Computed values

Calculations on Zr substituting for Y in cubic yttria (Ia-3, no. 206) (charge 0, spin 1/2, on the Y site with 6 O at a mean 2.28 Å, about C3 symmetry, nucleus: Y with 6 O at 2.24 to 2.34 Å, 3.81 Å from the atom with the most spin, mean of 3 alike) with DD-PBE0 on HSE06 geometries (remark: hardly checked against measurements for such a metal; the isotropic part lacks core polarization) yield a ⁸⁹Y Fermi contact coupling a_iso of -1.13 MHz and an anisotropic ⁸⁹Y hyperfine parameter b (A∥ = a + 2b) of -1.10 MHz.